Computed values

MACE-MPA-0 (machine-learned potential) predicts that tetragonal copper selenide Cu4Se3 (space group I41/amd, no. 141) has a lowest zone-center optical phonon frequency (negative if imaginary) of -50.30 1/cm.
HSEsol gives monoclinic intermetallic Fe2Ir3 (space group C2/m, no. 12) (moments aligned ↑↑↓) a calculated band-gap energy of 0.00 eV.